A Re_Ga center in wurtzite GaN (space group P6_3mc) (charge +3, spin 1/2, about Cs symmetry, nucleus: N with 1 Re at 1.86 Å and 3 Ga at 2.06 to 2.14 Å, 1.86 Å from the atom with the most spin) was studied in PBEsol on HSE06 geometries (remark: the sign means little, as η is near 1), where its quadrupolar coupling constant CQ for nitrogen-14 equals -0.33 MHz.

Within r²SCAN on HSE06 geometries, a nearest-neighbor N_O–F_O pair in cubic Y2O3 (charge -1, spin 1/2, about C1 symmetry, nucleus: N with 4 Y at 2.22 to 2.29 Å, part of the defect, 4.83 Å from the atom with the most spin) (remark: this charge is never the stable one) is found to have a quadrupolar coupling constant CQ for nitrogen-14 of -0.58 MHz and an atomic spin population (Voronoi partitioning) of 0.000 electrons.

A Ni_Si center in sinoite (Si2N2O) (charge 0, spin 2, about C1 symmetry, nucleus: N with 2 Si at 1.75 to 1.76 Å and 1 Ni at 1.90 Å, 1.9 Å from the atom with the most spin) was studied in r²SCAN on HSE06 geometries, where its quadrupolar coupling constant CQ for nitrogen-14 equals 2.63 MHz and its atomic spin population (Voronoi partitioning) equals 0.744 electrons.

N on O's site next to interstitial Li in β-Ga2O3 (space group C2/m) (charge +1, spin 1/2, on the O site with 3 Ga at a mean 1.87 Å, about C1 symmetry, nucleus: N with 3 Ga at 1.89 to 1.95 Å, part of the defect and with the most spin) was studied in r²SCAN on HSE06 geometries, where its quadrupolar coupling constant CQ for nitrogen-14 equals 4.03 MHz and its atomic spin population (Voronoi partitioning) equals 0.873 electrons.

Within r²SCAN on HSE06 geometries, N on O's site next to interstitial Cu in α-Al2O3 (space group R-3c) (charge +3, spin 3/2, about C1 symmetry, nucleus: N with 1 Cu at 1.93 Å and 4 Al at 1.96 to 2.27 Å, part of the defect and with the most spin) (remark: the sign means little, as η is near 1) is found to have a quadrupolar coupling constant CQ for nitrogen-14 of -4.15 MHz.

Within r²SCAN on HSE06 geometries, a nearest-neighbor S_N–Li_Al pair in wurtzite AlN (charge 0, spin 1/2, about Cs symmetry, nucleus: N with 4 Al at 1.89 to 1.90 Å, 2.87 Å from the atom with the most spin, mean of 2 alike) is found to have a quadrupolar coupling constant CQ for nitrogen-14 of 0.27 MHz and an atomic spin population (Voronoi partitioning) of 0.054 electrons.

Within r²SCAN on HSE06 geometries, a v_B center in h-BN (space group P6_3/mmc) (at the measured lattice, charge 0, spin 1/2, about C2v symmetry, nucleus: N with 2 B at 1.41 Å, 2.76 Å from the atom with the most spin) (remark: may be spin-contaminated) is found to have a quadrupolar coupling constant CQ for nitrogen-14 of 5.43 MHz and an atomic spin population (Voronoi partitioning) of -0.717 electrons.

Within r²SCAN on HSE06 geometries, a Rh_i center in β-Si3N4 (charge +2, spin 1/2, about Ci symmetry, nucleus: N with 3 Si at 1.78 to 1.80 Å and 1 Rh at 2.29 Å, 2.29 Å from the atom with the most spin, mean of 2 alike, the higher in isotropic coupling's size of 2 such) is found to have a quadrupolar coupling constant CQ for nitrogen-14 of 0.68 MHz and an atomic spin population (Voronoi partitioning) of 0.001 electrons.